## Zr2GaC (#166), (11-20)-oriented surface, 4.9 Å thick film
DFT-PBEsol results
surface energy σ: 2.33 J m⁻²

## K3NbO2S2 (Fmm2), (110) surface, 10.3 Å film
HISS results
computed energy gap: 4.12 eV